DFT results

When PbMoO5 [Amm2] is calculated with r²SCAN (remark: doubtful), the average electron effective mass is 0.25 m_0.
When Al3N8V3 [#6] (under biaxial strain of +1.5% in the (100) plane, other dimensions fixed) is calculated with PBEsol (remark: doubtful), the average electron effective mass is 1.28 m_0.
When AlAsInP [#25] (uniaxial strain ∥ [100]: +1%) is calculated with PBE, the average electron effective mass is 0.11 m_0.
When InO4ScZn [#160] is calculated with LDA, the average electron effective mass is 0.26 m_0.
When In2N5Sc2Y [#44] ((001)-plane biaxial strain: +2%) is calculated with r²SCAN, the average electron effective mass is 0.33 m_0.
We ran PBE on O4SiSn [#216] and found that its average electron effective mass is 0.47 m_0.
We ran mBJ on Ag3AsSe3 [R3c] (+0.75% biaxial strain in the (0001) plane) (remark: doubtful: the k-points may have missed a band edge, or a crossing of bands) and found that its average electron effective mass is 0.76 m_0.
When Al2GaInN4 [#156] (under biaxial strain of +2% in the (11-20) plane, other dimensions fixed) is calculated with PBE, the average electron effective mass is 0.20 m_0.
We ran PBE on N4Nb3Ta [#25] (uniaxial strain ∥ [010]: -3%) (remark: doubtful: the gap is so narrow that the bands may be inverted) and found that its average electron effective mass is 0.47 m_0.
We ran PBEsol on AlGaInN3 [#156] and found that its average electron effective mass is 0.15 m_0.
When Ga3InMg2O8 [#166] is calculated with mBJ, the average electron effective mass is 0.38 m_0.
We ran LDA (VWN) on BaNaO6TaZr [#216] and found that its average electron effective mass is 0.45 m_0.